## reaction Ru(cymene)(chd)* → Ru(chd)* + cymene* on Ru(0001) precovered with 5.7 NH per nm², 1.59 nm² cell, chd: 1,3-cyclohexadiene, cymene: p-cymene
harmonic transition-state theory on RPBE//rev-vdW-DF2 results
remark: the path may rise further; only an estimate, as no saddle converged; may be too fast, as any rise to the separated fragments isn't counted; the reactant is unbound in this method, so this means little
log10 of the forward rate constant in s⁻¹ (200 °C): -10.0
log10 of the forward rate constant in s⁻¹ (300 °C): -6.1
log10 of the forward rate constant in s⁻¹ (400 °C): -3.5

## Rh(acac)(CO)2* → Rh(CO)2* + acac* on Rh(211) with 11.2 B per nm² preadsorbed, 1.78 nm² cell, acac: acetylacetonate
harmonic transition-state theory on r²SCAN+rVV10//rev-vdW-DF2 results
remark: the same calculation in rev-vdW-DF2 missed its lab check on clean surfaces' barriers; the surface itself rearranges; no saddle, and the path may rise further; the slab's lower magnetic state isn't used; may be too fast, as any rise to the separated fragments isn't counted
log10 of the forward rate constant in s⁻¹ (200 °C): 5.7
log10 of the forward rate constant in s⁻¹ (300 °C): 7.0
log10 of the forward rate constant in s⁻¹ (400 °C): 7.9